Calculated properties

| Compound | Space group | Functional | Result |
|---|---|---|---|
| Mg2Ir2Zn3 | C2/m | r2SCAN | formation energy -0.28 eV/atom |
| Ca4Pd7Au6 | Im-3m | r2SCAN | ħω_p 4.04 eV; root-mean-square Fermi velocity 6.68 ×10⁵ m/s; interconnect figure of merit ρλ 21.3 ×10⁻¹⁶ Ω m² |